Computed values

formula, case, functional, remark, strain energy with respect to the stress-free structure [meV per formula unit], average in-plane stress σ_avg (> 0 for tension) [GPa]
rutile TiO2, "(111) film at +1% biaxial strain, space group C2", DFT-PBEsol, not checked against measurements, 6.8, 3.4